DFT results

Compound; Symmetry; Case; Functional; Remark; Result
cubic copper (Cu); Fm-3m, no. 225; F-P complex formed by replacing two Cu atoms with one F and one P, 108-site supercell, 3.05 Å apart, on lattice sites 2.53 Å apart, sharing no host neighbours; r2SCAN; this method missed its lab check on indium's pairs in Cu and Ag; binding energy of the complex (positive if association is favoured) 0.313 eV
aqueous cleavage of the Si-O bond of SiF2-O in the ring SiF2O(SiH2O)4 (a cluster model of SiO2) by water; -; associative pathway in pure water, 3 extra explicit H2O; LC-ωPBE-D3(BJ)/SMD//B3LYP-D4; this method missed its lab check; "ΔG‡ at 25 °C (maximum rise in G from the reactants or any prior minimum) 40.7 kJ mol⁻¹; log10 of the per-bond transition state theory rate in s⁻¹ at 25 °C in pure H2O 5.7"
Si substituting for Sc at the coincidence interface of Al3Sc(111) with two sheets of graphene; -; 1 solute per 0.87 nm², 3:16 surface-cell coincidence, twist 30°, graphene strain 1.8% and 1.8%; r²SCAN+rVV10; "not checked against measurements; an idealized interface, with no sites tried inside the graphene; the solute relaxes over 1 Å off that site"; solute binding energy at the most stable site relative to a substitutional site in bulk Al3Sc, negative if bound -1.26 eV
gas-phase reaction TiCp(OiPr)3 → TiCp(OH)(OiPr)2 + propene; -; -; ωB97M(2)//PBE0-D3(BJ); not checked against measurements; enthalpy of activation, ΔH‡, at T = 298 K for one step 240.9 kJ mol⁻¹
SiIOCH3* → SiOCH3* + I* on the Si-terminated NbSi2(10-12) surface; -; -; harmonic transition-state theory on r²SCAN+rVV10//rev-vdW-DF2; "the same calculation in rev-vdW-DF2 missed its lab check on barriers; the surface itself rearranges"; "log10 of the forward rate constant in s⁻¹ at 200 °C 13.0; log10 of the forward rate constant in s⁻¹ at 300 °C 13.1; log10 of the forward rate constant in s⁻¹ at 400 °C 13.1"
otherwise H-covered Ge(110); -; band of the antisymmetric Si-H stretch of SiH3 bonded to Ge (one mode per cell) at the reacting site before the step SiH3* → SiH* + H2(g) (at two bonded surface atoms (Ge-SiH3 and Ge-H)), 1.4 nm² cell; PBEsol; -; average interatomic distance in the bonds that stretch 1.501 Å
Hf(OMe)4 adsorbed on amorphous SiO2 with 4.1 Si-CH3 per nm²; -; adsorbed without dissociation, 0.69/nm²; r²SCAN+rVV10; one small patch, and a learned potential made the glass; "length of the shortest adsorbate-to-surface Hf-O bond 2.21 Å; length of the shortest adsorbate-to-surface O-Si bond 1.80 Å; largest change in d(Hf–O) from the free to the adsorbed molecule 0.220 Å; largest change in d(C–O) from the free to the adsorbed molecule 0.042 Å"
gas-phase proton-transfer reaction SiF4 + CH3OH → SiF3OCH3 + HF; -; -; CCSD(T)//ωB97X-D3(BJ); the same calculation in ωB97M-V missed its lab check on activation energies; activation enthalpy at 298 K relative to the separated reactants on the singlet surface 86.6 kJ mol⁻¹
GaN(10-10) with NH2 on every surface Ga and H on every surface N, one per atom; -; reaction N-H* + Hf(NMe2)4 → N-Hf(NMe2)3* + HNMe2 (first ligand exchange), 0.99 nm² surface cell; rev-vdW-DF2//r²SCAN+rVV10; not checked against measurements; "adsorption energy of the reactant before it reacts (negative values mean binding) -0.89 eV; E(separated products) − E(separated reactants) -0.57 eV; reaction energy ΔE, separated reactants → separated products, at the most favorable site found -0.66 eV; energy of reaction from isolated reactants to adsorbed products, before any product desorbs -0.70 eV; energy required to desorb the gaseous product 0.13 eV"
amorphous InGaZnO4 of low density (5.53 g/cm³); -; O atom (bonded to 1 In, 1 Ga and 2 Zn at 2.00 to 2.15 Å), defect-free, quenched sample 5; r²SCAN with semicore states; "such values missed their lab check; a learned potential made the glass"; ¹⁷O quadrupolar coupling constant C_Q 2.55 MHz
bare wurtzite ZnO(10-10); -; "surface O atom (bonded to 3 Zn, and to Mo of the adsorbate; 0.1 Å above the adsorbate-free surface's top heavy atom; O-Zn 2.08 to 2.12 Å, O-adsorbate Mo 1.96 Å) beside the adsorbed product of the step MoO2Cl2 → MoO2Cl* + Cl*, coverage 0.75 per nm²"; PBEsol ΔSCF on r²SCAN+rVV10 geometries; "its lab check passed, but had no case like this; the product may have lower forms"; "O 1s core-level binding energy (CLBE, from the surface's pre-adsorption vacuum level, aligned to one measured peak) 536.29 eV; O 1s chemical shift referenced to the substrate's own O 1s line 0.67 eV"
gaseous SiH(NHtBu); -; name: (tert-butylamido)hydridosilicon; ωB97M-V without VV10//ωB97X-D3(BJ); not checked against measurements; orientationally averaged static electronic polarizability 13.8 Å³
silicon (Si); Fd-3m, no. 227; ordered alloy with Al substituting for 1 of 16 Si atoms, F-43m Si15Al cell, zero net charge, (111)[11-2] shear deformation with all other strains free to relax; r2SCAN; -; "strain perpendicular to the slip plane at a shear strain of 1.4% 0.0 %; strain perpendicular to the slip plane at a shear strain of 3.5% -0.1 %; strain perpendicular to the slip plane at a shear strain of 7% -0.2 %; strain perpendicular to the slip plane at a shear strain of 10.5% -0.3 %; strain perpendicular to the slip plane at a shear strain of 14% -0.3 %; strain perpendicular to the slip plane at a shear strain of 17.5% -0.3 %"
C6H6* → c-[CCHCHCHCHCH]* + H* step on the Ru(10-11) slab; -; -; optB88-vdW//rev-vdW-DF2; the same calculation in rev-vdW-DF2 missed its lab check; "transition-state energy relative to the adsorbed reactant 0.61 eV; Ea,app (from the gas-phase reactant) -1.78 eV"
Σ9 (110)/(-7-78)[1-10] asymmetric tilt grain boundary in bcc Mo; -; -; r2SCAN; -; nearest-neighbor Mo-Mo distance (shortest) 2.40 Å
beta-Si3N4; P63/m; C on Si's site next to P on Si's site, charge +1, Cs symmetry, atom: the defect's C, with 3 N as neighbours; r2SCAN; -; "on-site IFC along the stiffest principal axis (rest of the lattice fixed) 52.2 eV/Å²; second-largest eigenvalue of the single-atom Hessian (all other atoms frozen) 46.1 eV/Å²; on-site force constant along the softest direction (all other atoms fixed) 16.5 eV/Å²"
C-doped Si (Fd-3m, 9.2×10²⁰ cm⁻³, 1.85 at.% substitutional C); -; periodic dopants in the neutral charge state, lattice vectors of the r2SCAN-relaxed undoped host, spin-orbit effects omitted; r2SCAN; not checked against measurements; "VBM shift upon doping, with host-core alignment 0.006 eV; valence-band-edge spectral weight after doping 96 %; C-projected weight of the valence-band edge 1.3 %; CBM energy of the doped crystal relative to the pristine CBM, after alignment at the host cores -0.009 eV; spectral weight PKm(k) of the conduction band edge state 91 %; fraction of the conduction band edge state on carbon 3.1 %"
substitutional F at a lattice site 2.2 Å below the stepped Rh(211) surface; -; -; rev-vdW-DF2; this method missed its lab check on pure metals; "formation energy of substitutional F on the Rh site relative to HF(g) − 1/2 H2(g) and Rh(s) 3.32 eV; segregation energy relative to the equivalent site 4.5 Å below the surface (negative if this site is favored) -0.35 eV"
the gas-phase abstraction HfCl4 + SiCl3 → HfCl3 + SiCl4; -; -; r²SCAN-D4//ωB97X-D3(BJ); "the same calculation in ωB97M-V missed its lab check on activation energies; the saddle lies below the separated products; strong spin-orbit coupling is left out"; 298 K activation enthalpy for the doublet channel measured from the separated-reactant asymptote 27.6 kJ mol⁻¹
three-coordinated Si defect (2 × N, 1 × O neighbors) near the interface of Si(001) with Si2N2O; -; 3.4 Å into the amorphous Si2N2O from interface 2, total charge +1, reaction: Si-H + H on an anion → bare Si + H2; r²SCAN + transition-state theory with a kT/h prefactor; "one path at one site in one model; the bonds that change differ from those named; the reactants have a lower arrangement; not checked against measurements"; "order of magnitude, log10(k/s⁻¹), of the forward rate with zero-point vibrational energy correction at 125 °C 9.3; order of magnitude, log10(k/s⁻¹), of the forward rate with zero-point vibrational energy correction at 400 °C 11.0"
electron-induced loss of a singly charged bromine cation from gas-phase ScCl2Br leaving neutral ScCl2 and 2 free electrons; -; -; PBE0-D3(BJ)//ωB97X-D3(BJ); not checked against measurements; reaction threshold energy from thermochemistry at 0 K 16.30 eV
gas-phase dissociation SiH2Ph → SiHPh + H; -; -; B2GP-PLYP-D3(BJ)//ωB97X-D3(BJ); not checked against measurements; 0 K bond dissociation energy 2.74 eV
the reaction Zn(C2H5)Cl* → Zn(C2H5)* + Cl* on Ni(111); -; -; RPBE//rev-vdW-DF2; "no saddle, as the path falls straight to the products; a reactant or product has no intact minimum"; highest energy on the proposed pathway, relative to the vapor-phase reactant -0.60 eV
monoclinic hafnia; P21/c, no. 14; V_Hf, charge +1, spin 1/2, about C1 symmetry, nucleus: Hf with 7 O at 2.04 to 2.22 Å, 2.22 Å from the atom with the most spin; r²SCAN on HSE06 geometries; "a lower, rearranged state exists; the state is in doubt; the isotropic part lacks core polarization"; "¹⁷⁷Hf isotropic hyperfine parameter a_iso -11.5 MHz; ¹⁷⁷Hf anisotropic hyperfine parameter b (A∥ = a + 2b) -0.67 MHz"